First-principles data

We ran DFT-r2SCAN on Ni dopant on the Si lattice site at the Shockley partial with 30° between its line and Burgers vector in Si (Fd-3m, #227) (Burgers vector 1/6⟨112⟩, line along ⟨110⟩, glide plane (111), core structure: glide set, with its core atoms paired along the line, one defect per 15.4 Å of line) and found that its distance between nickel and its closest atom in the bulk, charge -1 is 2.25 angstrom, its Löwdin partial charge of Ni in the bulk for the -1 charge state is 0.61 e and its m_Hirshfeld(Ni) in the bulk, q = -1 is 1.00 Bohr magnetons.